Within r2SCAN+rVV10, polar o-HfO₂ with 6.25% of the cations replaced by K and 4.69% of the O sites left vacant as compensation (stress-free, one quasi-random Hf30K2O61 cell) (remark: the polar phase is strongly distorted) is found to have an effective coordination number around K of 7.1, a mean bond length around K of 2.609 Å, an effective coordination number around Hf of 6.4, a mean bond length around Hf of 2.121 Å, an effective coordination number around O of 3.2 and a mean bond length around O of 2.122 Å.